Simulation summary

transition-state theory on r²SCAN+rVV10 with PBEsol's prefactor run on lone Al adatom at a square-microfaceted A step on Zr(0001) (remark: this method missed its lab check on barriers; the slab's magnetism may be an artefact; the prefactor is assumed, and may be tenfold off) finished: kex,down per path (T = 25 °C) = 4.2e+08 s⁻¹, kex,down per path (T = 100 °C) = 2.6e+09 s⁻¹, kex,down per path (T = 250 °C) = 2.1e+10 s⁻¹, kex,down per path (T = 400 °C) = 6.7e+10 s⁻¹
transition-state theory on RPBE with PBEsol's prefactor run on lone Cr adatom at a square-microfaceted A step on Ru(0001) (remark: the same calculation in r2SCAN+rVV10 missed its lab check on barriers; functionals disagree on its spin; the prefactor is assumed, and may be tenfold off) finished: kex,down per path (T = 25 °C) = 120000 s⁻¹, kex,down per path (T = 100 °C) = 4.8e+06 s⁻¹, kex,down per path (T = 250 °C) = 3.1e+08 s⁻¹, kex,down per path (T = 400 °C) = 3.2e+09 s⁻¹